A neutral Sc-site vacancy (site 2 of 2) in rhombohedral La₃ScO₆ (space group R3̄, rhombohedral) (supercell size: 40 atoms) was studied in DD-RSH-CAM, where its calculated largest spacing between adjacent energy levels near the Fermi level equals 4.613 eV, its calculated ε(lowest unoccupied) − ε(highest occupied) equals 1.270 eV, its total spin magnetic moment of the cell equals 3 μB and its largest local spin magnetic moment μ_spin equals 0.518 μB.

monoclinic magnesium selenide (space group Cm, monoclinic) was studied in DFT-PBEsol, where its hole effective mass (harmonic mean over directions) equals 0.554 m₀.

Within hybrid DFT (HSE06), the (110) face of cubic MgScRhPt (space group F4̄3m, cubic) (8.9 Å thick layer) is found to have a calculated band gap E_g of 0.00 eV.

A two-dimensional structure of triclinic molybdenum(VI) nitride trichloride (space group P1̄, triclinic) (1 ML) was studied in r²SCAN+rVV10, where its cleavage energy equals 0.17 J/m^2.

Within DFT-PBEsol, Si incorporated on the Al sublattice in Ti₂AlN MAX phase (substitution level 1/8) is found to have an electronic density of states near the Fermi level (within about 0.4 eV) of 0.433 states/eV per atom.

The (110) surface of Hf2TiNi (space group P4/mmm) (4.4 Å film) was studied in PET-OMat-S (machine-learned potential), where its surface energy per unit area equals 1.38 J/m^2.

Y3Lu3Ru4Ni2 (space group I4/mmm) was studied in hybrid DFT (HSE06), where its calculated band gap E_g equals 0.00 eV.

Within SevenNet-l3i5 (machine-learned potential), monoclinic LuHOS (space group P2₁/m, monoclinic) is found to have a V/N of 14.7 Å³ per atom.